When Ti4RuO10 (2 1 0) [P42/mnm, #136] is calculated with DFT-r2SCAN (remark: may be polar), the surface energy per unit area is 1.1 J/m^2.

We ran r²SCAN+rVV10 on KTlCS3 (1 1 -1) [Cc, #9] and found that its surface energy per unit area is 0.2 J/m^2.

We ran DFT-r2SCAN on Zn3CoSe4 (0 0 1) [P-4m2, #115] and found that its surface energy per unit area is 0.6 J/m^2.

We ran DFT-r2SCAN on Nb3Co2NiSi3 (1 1 1) [Pnma, #62] and found that its surface energy per unit area is 2.8 J/m^2.

When the (0001) surface of r-BS [R-3m] is calculated with r²SCAN+rVV10, the surface energy per unit area is 0.1 J/m^2.

When cubic PbZrO3 (1 0 0) is calculated with DFT-r2SCAN (remark: perhaps lowered by a distortion), the surface energy per unit area is 1.0 J/m^2.

We ran DFT-r2SCAN on Ta13ZnC14 (3-1-24) [R-3, #148] and found that its surface energy per unit area is 1.7 J/m^2.

We ran DFT-r2SCAN on VIr4Be3 (0 1 0) [Pmmn, #59] and found that its surface energy per unit area is 2.7 J/m^2.